Calculated properties

According to HSE06, sodalite-type C4A3 has a theoretical largest energy gap near the Fermi level of 5.545 eV and a theoretical energy separation between the highest filled and lowest empty states of 5.545 eV.